- cleavage of the Ti–O bond by aqueous HF$_{2}$⁻ in the Ti(OH)$_{3}$-OTi(OH)$_{3}$ cluster model of TiO$_{2}$, 1 M etchant, 2 more waters treated explicitly, bond from the metal to the incoming group forms first: ωB97M-V/SMD//B3LYP-D4 (remark: this method missed its lab check; the metal has fewer neighbors than in many solids, so may react far more easily than its film; the metal may hold too few waters; ωB97M-V's barriers on metals are below measured ones; forms with a further bridge, which can be much lower, were left out) maximum Gibbs energy rise from the reactants or any minimum to a later transition state at 25 °C 39.7 kJ mol⁻¹, log10 of the per-bond transition state theory rate in s⁻¹ at 25 °C in 1 M etchant 5.8